Computed values

Calculations on indium on the tin site in trigonal SnGe4Si (P3m1) (site fraction 1/4) with DFT-PBE yield a density of states within about 0.4 eV of the Fermi energy of 0.100 states/eV per atom.
With LAK, we obtain for neutral antisite titanium on the hafnium sublattice in orthorhombic Ti2HfCN2 (Imm2) (30-atom simulation cell) a density of states within about 0.4 eV of the Fermi energy of 0.342 states/eV per atom.
With DFT-PBE, we obtain for As substituting for Se in HfSSe (P-6m2) (1 in 8) (remark: doubtful) a density of states within about 0.4 eV of the Fermi energy of 0.301 states/eV per atom.
With DFT-PBEsol, we obtain for SnGe3 (Fmm2) a density of states within about 0.4 eV of the Fermi energy of 0.106 states/eV per atom.
With DFT (LDA), we obtain for Y substituting for Sc in ScTe (P63/mmc) (6.25% Y) a density of states within about 0.4 eV of the Fermi energy of 0.546 states/eV per atom.
With DFT-PBE, we obtain for orthorhombic Cu3AgIn3Sn (Pmm2) a density of states within about 0.4 eV of the Fermi energy of 0.334 states/eV per atom and a mixing energy relative to Cu4In3Sn and Ag4In3Sn in the Pmm2 structure of 14.58 meV atom⁻¹.
With DFT-PBEsol, we obtain for neutral antisite arsenic on the chromium sublattice in tetragonal LaCrAsS (P4/nmm) (32-atom simulation cell) a density of states within about 0.4 eV of the Fermi energy of 0.349 states/eV per atom, a spin polarisation of the electronic states near the Fermi level of -4.91 %, a total magnetic moment per cell of 5.91 μ_B and a highest spin moment of any atom of 2.910 μ_B.
With DFT-PBE, we obtain for a neutral magnesium-site vacancy (site 4 of 4) in orthorhombic Mg6GaSb (Pmm2) (32-atom simulation cell) a density of states within about 0.4 eV of the Fermi energy of 0.438 states/eV per atom.
Calculations on barium on the lanthanum site in hexagonal LaRu3Si2 (P6/mmm) (site fraction 1/9) with DFT-PBEsol yield a density of states within about 0.4 eV of the Fermi energy of 0.556 states/eV per atom.
Calculations on a neutral tin-site vacancy (site 2 of 2) in monoclinic Sn2Si4C5Ge (Pm) (24-atom simulation cell) with DFT-PBE yield a density of states within about 0.4 eV of the Fermi energy of 0.159 states/eV per atom.
Calculations on a neutral germanium-site vacancy in trigonal MgGeNSb (P3m1) (36-atom simulation cell) with DFT-PBE (remark: doubtful) yield a density of states within about 0.4 eV of the Fermi energy of 0.200 states/eV per atom.
With DFT-PBEsol, we obtain for a neutral Mo vacancy (next to 5 Ge and 5 Si) in W2Mo2Ge3Si5 (Pm) (24-atom cell) a density of states within about 0.4 eV of the Fermi energy of 0.165 states/eV per atom.